Computed values

ScInS3 [Cm] by GGA-PBE => mean distance from the S site to its first shell of neighbours 2.660 Å